Simulation summary

[PBEsol] AuCuSn2 (space group Imm2), -1.5% strain along the [010] axis, no transverse cell relaxation: mean density of states in a window of roughly ±0.2 eV centred on E_F = 0.303 states/eV per atom, strain-induced change in total energy = 2.798 meV per atom, σ_uniaxial (tensile > 0) = -2.760 GPa
[PBE] BaZrAu4Al4 (space group P4mm), at 6 GPa: mean density of states in a window of roughly ±0.2 eV centred on E_F = 0.502 states/eV per atom
[PBEsol] ScVMnCo (space group P4mm) (remark: doubtful): mean density of states in a window of roughly ±0.2 eV centred on E_F = 0.446 states/eV per atom
[PW91] RuCoSi2 (space group P4/mmm), at 12 GPa: mean density of states in a window of roughly ±0.2 eV centred on E_F = 0.456 states/eV per atom
[PBEsol] Hf3Zr2CN4 (space group R3m), +2% equibiaxial strain in (10-10), other strain components zero: mean density of states in a window of roughly ±0.2 eV centred on E_F = 0.316 states/eV per atom, strain-induced change in total energy = 17.64 meV per atom, mean in-plane stress σ_∥ (positive = tensile) = 11.75 GPa
[r2SCAN+D4] silicon carbide (space group Pmma): mean density of states in a window of roughly ±0.2 eV centred on E_F = 0.187 states/eV per atom, average v_F = 8.592 10⁵ m/s
[PBE] CuWMoAl (space group F-43m): mean density of states in a window of roughly ±0.2 eV centred on E_F = 0.553 states/eV per atom, average v_F = 5.132 10⁵ m/s, G_VRH = 41.61 GPa, aggregate Young's modulus Y (VRH) = 116.4 GPa, C11 = 206.7 GPa, C12 = 185.4 GPa
[RPBE] ordered CrP0.5As0.5 (space group P-6m2): mean density of states in a window of roughly ±0.2 eV centred on E_F = 0.592 states/eV per atom, average v_F = 4.008 10⁵ m/s, degree of spin polarisation around E_F = 26.03 %, highest spin moment of any atom = 2.533 Bohr magnetons
[PBEsol] Ta2TiVC4 (space group C2/m), +2% strain along the [010] axis, no transverse cell relaxation: mean density of states in a window of roughly ±0.2 eV centred on E_F = 0.421 states/eV per atom, strain-induced change in total energy = 7.210 meV per atom, σ_uniaxial (tensile > 0) = 11.26 GPa
[r²SCAN] TiMo3 (space group Cmmm): mean density of states in a window of roughly ±0.2 eV centred on E_F = 0.837 states/eV per atom, average v_F = 4.493 10⁵ m/s
[WC] L10 NiFe (space group P4/mmm): mean density of states in a window of roughly ±0.2 eV centred on E_F = 0.647 states/eV per atom, average v_F = 4.450 10⁵ m/s, degree of spin polarisation around E_F = -40.93 %, highest spin moment of any atom = 2.615 Bohr magnetons [observed: Fe0.5Ni0.5 (alloy, Fm-3m): ordered moment = 2.54 μB (single crystal, for Fe, 300 K, disordered, neutron scattering)]
[revTPSS] PdAu2Sn (space group P3m1), at 8 GPa: mean density of states in a window of roughly ±0.2 eV centred on E_F = 0.311 states/eV per atom
[PBEsol] BaCo2As2 (space group I4/mmm): mean density of states in a window of roughly ±0.2 eV centred on E_F = 0.940 states/eV per atom, highest spin moment of any atom = 0.046 Bohr magnetons, degree of spin polarisation around E_F = 7.78 %
[r²SCAN] fluorite-type lanthanum dihydride: mean density of states in a window of roughly ±0.2 eV centred on E_F = 0.301 states/eV per atom, average v_F = 5.384 10⁵ m/s
[rev-vdW-DF2] CuGeSb2Se5 (space group P3m1): mean density of states in a window of roughly ±0.2 eV centred on E_F = 0.451 states/eV per atom
[PBE+D3] ilmenite-type silver bismuthate (remark: doubtful): mean density of states in a window of roughly ±0.2 eV centred on E_F = 0.230 states/eV per atom
[revPBE] BaPt5 (space group P6/mmm), biaxial ε_∥ = -1.5%, (0001) plane: mean density of states in a window of roughly ±0.2 eV centred on E_F = 0.624 states/eV per atom
[PBEsol] PdNi3Ge2Si2 (space group Pm): mean density of states in a window of roughly ±0.2 eV centred on E_F = 0.275 states/eV per atom
[SCAN] BiNb2SbS4 (space group P-3m1), at the lattice parameters of BiNb2AsS4 (remark: doubtful): mean density of states in a window of roughly ±0.2 eV centred on E_F = 0.188 states/eV per atom
[vdW-DF-C09] Rb2IrF6 (space group P-3m1): mean density of states in a window of roughly ±0.2 eV centred on E_F = 0.807 states/eV per atom, degree of spin polarisation around E_F = -98.42 %, highest spin moment of any atom = 0.651 Bohr magnetons
[PBEsol] NiAs-type molybdenum mononitride, +2% equibiaxial strain in (0001), other strain components zero: mean density of states in a window of roughly ±0.2 eV centred on E_F = 0.486 states/eV per atom, average v_F = 6.787 10⁵ m/s, mean in-plane stress σ_∥ (positive = tensile) = 15.22 GPa
[PBE] ordered Ta0.5Nb0.5P (space group Pmma): mean density of states in a window of roughly ±0.2 eV centred on E_F = 0.600 states/eV per atom
[r²SCAN] RuCoAl2 (space group Fm-3m) (remark: doubtful): mean density of states in a window of roughly ±0.2 eV centred on E_F = 0.372 states/eV per atom
[r²SCAN] RuNbO4 (space group Cmmm), biaxial ε_∥ = +2.4%, (001) plane: mean density of states in a window of roughly ±0.2 eV centred on E_F = 0.354 states/eV per atom, degree of spin polarisation around E_F = -68.88 %, highest spin moment of any atom = 1.034 Bohr magnetons
[revPBE] TiNi3 (space group Pm-3m), on the lattice of FeNi3 (remark: doubtful): mean density of states in a window of roughly ±0.2 eV centred on E_F = 0.226 states/eV per atom
[rev-vdW-DF2] ordered Sn0.5Ge0.5Se2 (space group P-3m1), -1.2% uniaxial deformation along [0001]: mean density of states in a window of roughly ±0.2 eV centred on E_F = 0.245 states/eV per atom, strain-induced change in total energy = 0.271 meV per atom, σ_uniaxial (tensile > 0) = -0.259 GPa
[PBE] Ta2VMoP4 (space group Pm), +1% uniaxial strain along [010]: mean density of states in a window of roughly ±0.2 eV centred on E_F = 0.397 states/eV per atom, strain-induced change in total energy = 0.893 meV per atom, σ_uniaxial (tensile > 0) = 1.882 GPa
[LDA] hafnium phosphide (space group P63/mmc): mean density of states in a window of roughly ±0.2 eV centred on E_F = 0.499 states/eV per atom, average v_F = 4.994 10⁵ m/s
[PBE] gold: mean density of states in a window of roughly ±0.2 eV centred on E_F = 0.293 states/eV per atom, average v_F = 13.21 10⁵ m/s, G_VRH = 18.97 GPa, aggregate Young's modulus Y (VRH) = 54.48 GPa, C11 = 156.2 GPa, C12 = 134.0 GPa [observed: shear modulus = 28.2 GPa (polycrystal), Young's modulus = 74.5 GPa (electrodeposit), C11 = 186 GPa (fcc), C12 = 163 GPa (fcc, 298 K)]
[PBE] CdGeAs4O2 (space group P-6m2): mean density of states in a window of roughly ±0.2 eV centred on E_F = 0.385 states/eV per atom
[PW91] AuCu3Ge4 (space group P2/m), at the lattice parameters of AuCu3Sn4: mean density of states in a window of roughly ±0.2 eV centred on E_F = 0.419 states/eV per atom
[PBE] PtNi3Ti2Si2 (space group Pm), +1.2% uniaxial deformation along [001]: mean density of states in a window of roughly ±0.2 eV centred on E_F = 0.464 states/eV per atom, strain-induced change in total energy = 0.561 meV per atom, σ_uniaxial (tensile > 0) = 1.326 GPa